{"formula": "PBr3Cl14", "sg": "R3, #146", "xc": "r²SCAN+D3", "crystal density [g/cm3]": 2.42}
{"formula": "KDy2NiO5", "sg": "Pnma", "xc": "r2SCAN", "crystal density [g/cm3]": 7.10, "energy relative to competing phases [meV per atom]": 37}
{"formula": "ordered Rb0.5K0.5Fe2O4", "sg": "R3, #146", "xc": "r2SCAN", "crystal density [g/cm3]": 3.76, "crystal binding energy relative to isolated atoms [eV per atom]": 4.66, "DOS at E_F [per eV per atom]": 0.19}
{"formula": "PdTiSi", "sg": "P-62m, #189", "xc": "r2SCAN", "crystal density [g/cm3]": 6.84, "energy relative to competing phases [meV per atom]": 37, "crystal binding energy relative to isolated atoms [eV per atom]": 5.32, "DOS at E_F [per eV per atom]": 0.48}